- CNH2* → NH2* + C* on C/Rh(111) (C precoverage = 4.0 nm⁻²), 1.01 nm² surface supercell: RPBE//rev-vdW-DF2 (remark: the layer rearranges into a higher form than its reference, and a lower one may exist) Ea from the adsorbed reactant 2.10 eV, reverse barrier height, Eb,rev, from products at infinite separation on the surface 0.99 eV, transition-state energy relative to that on the clean surface, both referenced to the gas phase 0.39 eV
- reaction AlH(Cp)* → AlH* + (Cp)* on Al-terminated Al3Ta(110): rev-vdW-DF2 (remark: this method missed its lab check; the saddle has no imaginary mode on a rigid slab) Ea from the adsorbed reactant 0.72 eV
- bare Mo(110) slab, MoOF4 adsorbed on a full inhibitor layer of aniline (bound by aniline → C6H6N* + ½ H2; 2.6 per nm²), less one molecule per cell,, 1.54 nm² surface unit cell: rev-vdW-DF2//r²SCAN+rVV10 (remark: not checked against measurements) non-dissociative adsorption energy (negative if bound) -4.25 eV
- reaction CdI2(g) + e⁻ → CdI⁺(g) + I⁻(g) + e⁻: CCSD(T)//ωB97X-D3(BJ) (remark: not checked against measurements) 0 K thermochemical limit for the reaction 7.99 eV
- hydroxyl-terminated α-Al2O3(0001) (bridging OH, 15.3 nm⁻²), ordered monolayer of the aminosilane C16H21NSi (O-H* + R-SiMe2(NMe2) → O-SiMe2R* + HNMe2, R = biphenyl-4-yl), Γ = 2.56 molecules nm⁻², 2/cell: rev-vdW-DF2 (remark: this kind of calculation missed its lab check; such tilts were far too large) mean chain tilt from the substrate normal 47.5 °
- (101) surface of α-cristobalite SiO2 with a single-silanol density of 4.9 nm⁻², surface O atom (bonded to Si, and to Hf of the adsorbate; 0.3 Å below the adsorbate-free surface's top heavy atom) beside the adsorbed product of the step Hf-O-H* + SiH(NMe2)3 → Hf-O-SiH(NMe2)2* + HNMe2 (earlier: HfCl4 binds at O-H and loses Cl as HCl, then H2O replaces the grafted group's Cl with OH, releasing HCl (three times)), θ = 0.61 nm⁻²: r²SCAN on r²SCAN+rVV10 geometries (remark: the product may have lower forms) Bader charge on O in the ground state -1.46 e, Bader charge on O in the core-hole state, including the charge of the hole -0.83 e
- gas-phase dissociation CF2=C=CF2 → C3F3 + F, parent molecule: tetrafluoroallene: B2GP-PLYP-D3(BJ)//ωB97X-D3(BJ) (remark: not checked against measurements) BDE at 0 K 5.04 eV
- amorphous In-Ga-Zn oxide (In:Ga:Zn = 10:1:1), O atom (bonded to 3 In; 3.48 Å from the defect) at an O vacancy holding one H (charge -1; as H on metal; the missing O was bonded to 4 In; nearest metals In at 2.2 Å, In at 2.4 Å, In at 2.5 Å, In at 2.6 Å and In at 2.6 Å): HSE06 on r²SCAN geometries (remark: such values missed their lab check; a learned potential made the glass; it may ionize in a larger cell; metals trap two of the electrons, and in HSE06 such forms are almost never as stable as charge +1) oxygen-17 quadrupolar coupling C_Q 6.50 MHz
- amorphous In-Ga-Zn oxide (In:Ga:Zn = 1:4:1), H atom (neighbours Ga at 1.60 Å (which has 4 O), Ga at 1.66 Å (4 O); nearest O at 2.27 and 2.30 Å) at interstitial H (charge -1; as H on metal; nearest metals Ga at 1.6 Å, Ga at 1.7 Å, Ga at 2.9 Å, Ga at 3.1 Å and Ga at 3.2 Å): HSE06 on r²SCAN geometries (remark: such values missed their lab check, which had only other elements; a learned potential made the glass; usually not the lowest form at this charge) ²H quadrupole coupling constant C_Q 0.105 MHz, ηQ 0.19
- the aqueous cleavage of the Si-N bond of Si(NHSiH3)3-NH2 (a cluster model of silicon nitride) by HF with H3PO4, 3 further explicit waters, etchant at 1 mol/L, its parts already together, associative path: r²SCAN-D4/SMD//B3LYP-D4 (remark: this method missed its lab check) relative Gibbs energy of the pre-reactive complex (25 °C, separated reactants as zero) -14.9 kJ/mol, ΔG_TS1 relative to the sum of the isolated reactants (Si–O bond making, T = 25 °C) 11.2 kJ/mol, Gibbs free energy of the first intermediate (adduct) relative to the separated reactants at 25 °C -12.9 kJ/mol, ΔG of TS2 vs. separated reactants (H transfer, 25 °C) -10.9 kJ/mol, Gibbs free energy of the second intermediate (adduct) relative to the separated reactants at 25 °C -30.5 kJ/mol, ΔG(separated reactants → TS3, 25 °C) for Si–F formation coupled with 2 H transfers 7.2 kJ/mol
- third transition state in the aqueous cleavage of the Si-O bond of Si(OSiH3)2F-OSiH3 (a cluster model of SiO2) by F⁻, 3 further explicit waters, etchant at 1 mol/L, associative path; at this point: 3 H transfers: B3LYP-D4/C-PCM internuclear distance of the scissile Si–O bond to the leaving group 1.826 Å, unsigned wavenumber of the imaginary mode 586 cm^-1
- reaction TiCpCl3(g) + 21/4 SiH3Cl(g) → TiSi2(s) + CpH(g) + 7/4 SiHCl3(g) + 3/2 SiCl2(g) + 13/2 H2(g): ωB97M(2) with measured sublimation enthalpies and rev-vdW-DF2's formation energy of the solid (remark: the same calculation in ωB97M-V missed its lab check) enthalpy of reaction at 298 K 2.10 eV
- wurtzite-type GaN with indium substituted on 41.7% of the cation sites, no applied stress, one quasirandom Ga28In20N48 supercell, lowest-energy route found for polarity inversion of 48 f.u., path unconstrained: DFT-LDA (remark: not checked against measurements) transition-state energy for polarization switching, relative to the initial polar state 109.5 meV per formula unit
- Ir atom dissolved interstitially in amorphous HfO2, charge state +1, EF at midgap, averaged over the lowest-energy site of each cell: PBEsol on r²SCAN geometries (remark: not checked against measurements; a learned potential made the glass; the glass settled further in some cells) insertion energy relative to bulk Ir 2.65 eV, E_sol (ref. free Ir atom) -5.73 eV
- β-Si3N4(0001) surface with 6.0 NH2/nm² and 6.0 NH/nm², reaction N-H* + N-SiH2Cl* → (N)2SiH2* + HCl (later ligand exchange; following N-H* + SiH2Cl2 → N-SiH2Cl* + HCl; the grafted Si is bonded to one NH of the surface), surface cell area 1.50 nm²: r²SCAN+rVV10 ΔE_ZPE of activation 0.03 eV
- the gas-phase dissociative electron attachment e⁻ + Si(NH2)(OMe) → Si(OMe)⁻ + NH2: B2GP-PLYP-D3(BJ)//ωB97X-D3(BJ) (remark: not checked against measurements) 0 K thermochemical limit for the reaction 4.01 eV
- HfO2(-111) (monoclinic, fluorinated surface, 18.3 F/nm²), reaction HfH* + F* + SiH4(g) → HfH2* + SiH3F(g) at a top Hf atom (originally bonded to already come out onto the surface, 6.3 Å from its site, and has 6 F), 1.31 nm² supercell with the surface rebuilt: rev-vdW-DF2//r²SCAN+rVV10 (remark: not checked against measurements; the surface has many rebuilt forms, and lower ones may exist; the surface is metastable, as it has a lower form) ΔE of ligand uptake 0.86 eV
- reaction Ru(tmm)* → Ru* + tmm* on Ru/Si-terminated CsCl-type RuSi(110), tmm: trimethylenemethane: rev-vdW-DF2 (remark: this method puts whole depositions too far uphill) reaction energy with each species adsorbed separately 0.86 eV
- gas-phase reaction Al(N(CH3)2)2(dmap) → Al(CH3N(CH2)CH2CH(CH3)O)(N(CH3)2) + HN(CH3)2, dmap: 1-dimethylamino-2-propoxide: RPBE//PBE0-D3(BJ) (remark: not checked against measurements) enthalpy change for the reaction at 298 K 123.5 kJ/mol
- amorphous multicomponent oxide with In, Ga and Zn cations in a mole ratio of 2:3:1, O atom (neighbours Zn at 1.98 Å (which has 4 O), In at 2.08 Å (4 O), Ga at 2.20 Å (4 O), In at 2.39 Å (6 O); 1.7 Å from the defect) at an O vacancy holding one H (charge 0; as H on metal; the missing O was bonded to 2 In and 2 Ga; nearest metals In at 1.7 Å, Zn at 1.8 Å, Ga at 2.2 Å, Ga at 3.2 Å and Ga at 3.6 Å): LAK on r²SCAN geometries (remark: not checked against measurements; a learned potential made the glass; it may ionize in a larger cell; this form is never the stable one in HSE06) isotropic hyperfine interaction constant of the ¹⁷O nucleus -55.4 MHz, ¹⁷O hyperfine tensor eigenvalue closest to zero -38.6 MHz, ¹⁷O HFC tensor principal value of intermediate magnitude -39.0 MHz, principal ¹⁷O hyperfine coupling constant of largest magnitude -88.7 MHz
- P-doped amorphous SiO2 (PSG) with eight Si atoms for every P atom (simulation cell Si32P4O74), one triplet O2 molecule, site of lowest insertion energy in one supercell, nearest atom of the unperturbed glass 3.21 Å from its center, tightest contact O–O 3.22 Å, thermal motion neglected: r²SCAN+rVV10 (remark: the glass is a bond-switching model; the search can miss sites where the gas takes an electron or reacts) net Bader charge on the molecule -0.01 e, molecular spin moment ratio μ_mol/μ_free 0.99, guest molecule bond length 1.225 Å, max. glass-atom displacement 0.03 Å, energy cost of deforming the glass 0.00 eV
- Cl/Pt(111) adlayer system with atomic Cl, 1.29 nm² surface supercell: rev-vdW-DF2 work function Φ at 6.2 nm⁻² 6.06 eV, average net Bader charge on each adsorbate at 6.2 nm^-2 -0.28 e, work function Φ at 7.8 nm⁻² 6.28 eV, average net Bader charge on each adsorbate at 7.8 nm^-2 -0.27 e, work function Φ at 9.3 nm⁻² 6.46 eV, average net Bader charge on each adsorbate at 9.3 nm^-2 -0.25 e
- Si2Cl6 adsorbate on TaSi2(10-12), Si-terminated: r²SCAN+rVV10//rev-vdW-DF2 (remark: the same calculation in rev-vdW-DF2 missed its lab check on binding energies) harmonic-oscillator adsorption free energy at 10 Pa, 200 °C 0.77 eV, harmonic-oscillator adsorption free energy at 10 Pa, 300 °C 1.03 eV, harmonic-oscillator adsorption free energy at 10 Pa, 400 °C 1.29 eV
- ZnEt2 adsorbed on AlN(0001), with NH2 on three in four of the top Al atoms and NH3 on the rest, associative (non-dissociative) adsorption at 1.00 nm⁻²: ωB97M-V//r²SCAN+rVV10 (remark: not checked against measurements; the slab has an unscreened polarization field) E_ads (negative for stable adsorption) -0.63 eV
- gaseous MoCp2Br2, name: dibromobis(cyclopentadienyl)molybdenum: B2GP-PLYP-D3(BJ)//ωB97X-D3(BJ) (remark: not checked against measurements) vertical ionisation energy (VIE) 6.69 eV, AIE 6.50 eV, EA_ad (anion is a loosely bound fragment complex) 1.52 eV, vertical electron detachment energy of the weakly bound anionic fragment complex 3.34 eV
- gas-phase reaction Al(OiPr)3 → Al(OiPr)2 + OiPr: a collision-limit estimate on CCSD(T)//PBE0-D3(BJ) (remark: not checked against measurements) maximum possible log10 k∞ at 200 °C, k∞ in s⁻¹ -33.3, maximum possible log10 k∞ at 300 °C, k∞ in s⁻¹ -23.7, maximum possible log10 k∞ at 400 °C, k∞ in s⁻¹ -17.0
- layer of CH adsorbed on the silicon-terminated (210) face of TiSi (indexed with b < c < a), 0.97 nm² surface supercell: optB88-vdW//rev-vdW-DF2 (remark: not checked against measurements) mean formation energy per adsorbate at 1.0 per nm², against CH4(g) and H2(g) 1.17 eV, mean formation energy per adsorbate at 4.1 per nm², against CH4(g) and H2(g) 1.23 eV, mean formation energy per adsorbate at 6.2 per nm², against CH4(g) and H2(g) 1.34 eV, mean formation energy per adsorbate at 8.2 per nm², against CH4(g) and H2(g) 1.42 eV, mean formation energy per adsorbate at 10.3 per nm², against CH4(g) and H2(g) 1.49 eV, mean formation energy per adsorbate at 12.3 per nm², against CH4(g) and H2(g) 1.61 eV
- a-InGaZnO4, Ga atom (bonded to 4 O; 3.32 Å from the defect) at an O vacancy holding two H (charge 0; as two H on metals; the missing O was bonded to 2 In and 1 Zn; nearest metals In at 2.0 Å, In at 2.4 Å, Zn at 3.2 Å, Ga at 3.3 Å and Ga at 3.6 Å): r2SCAN meta-GGA (remark: such values missed their lab check; a learned potential made the glass; the sign means little, as η is near 1) ⁷¹Ga QCC (C_Q) -12.3 MHz, ηQ 0.97
- monoclinic HfO2 in P21/c, Al on Hf's site next to interstitial H, in its lowest form at each charge: r2SCAN meta-GGA (remark: not checked against measurements) lowest principal value of the force dipole tensor at defect charge q = -2, Fermi level at the top of the valence band (positive when it dilates the crystal) -13.1 eV, middle eigenvalue of the elastic dipole tensor, charge state -2, EF at the valence band maximum (positive for lattice expansion) 0.7 eV, highest principal component of the elastic dipole tensor, P_max (charge state -2, Fermi level at the valence band maximum, positive for expansion of the host) 4.9 eV
- the gas-phase reaction ZrF4(thf) → ZrF4 + THF, thf: tetrahydrofuran: a collision-limit estimate on PBE0-D3(BJ) (remark: not checked against measurements) maximum possible log10 k∞ at 200 °C, k∞ in s⁻¹ 7.9, maximum possible log10 k∞ at 300 °C, k∞ in s⁻¹ 9.6, maximum possible log10 k∞ at 400 °C, k∞ in s⁻¹ 10.7
- splitting of chemisorbed AlH2Cl into adsorbed AlHCl and a hydrogen adatom on Al-terminated RuAl(100): optB88-vdW//rev-vdW-DF2 (remark: the same calculation in rev-vdW-DF2 missed its lab check) Ea from the adsorbed reactant 0.94 eV, apparent activation barrier, referenced to the gas-phase reactant -1.47 eV
- a-Ga2O3, O atom (neighbours Ga at 1.81 Å (which has 4 O), Ga at 1.92 Å (4 O), Ga at 1.94 Å (5 O); H at 2.26 Å; 2.26 Å from the defect) at an O vacancy holding one H (charge -1; as H on metal; the missing O was bonded to 3 Ga; nearest metals Ga at 1.3 Å, Ga at 1.8 Å, Ga at 2.5 Å, Ga at 3.0 Å and Ga at 3.1 Å): LAK ΔSCF on r²SCAN geometries (remark: not checked against measurements; a learned potential made the glass; metals trap two of the electrons, and in HSE06 such forms are almost never as stable as charge +1; without the cell's charged background, about 0.2 eV higher per unit of positive charge) O 1s core-level binding energy shift relative to the O average in the defect-free film -0.50 eV